Simulation summary

r²SCAN run on monoclinic intermetallic Ni3Au3Sn2 (Pm, #6) finished: minimum first-shell distance around Sn = 2.556 angstrom, maximum distance from Sn to its first-shell neighbors = 3.139 angstrom